Crystal & System & Theory & Remark & Vertical level above valence band of bixbyite In2O3 (charge +1 to 0) [eV] & E_rel (q: +1 → 0, after the vertical transition) [eV] & Mass-weighted atomic displacement on charge capture or emission, ΔQ (+1/0) [amu^½ Å] \\
\hline
interstitial O near the interface of amorphous Al2O3 on bixbyite In2O3(001) & 2.7 Å into the amorphous Al2O3 from interface 2, bonded to 1 Al + 1 In + 1 O at charge +2, bonded to 2 Al + 2 In at charge -2 & HSE & one site in one model; a metastable level; its depth differs with its charge; this method missed its lab check; includes rebonding & 3.36 & 2.36 & 14.6 \\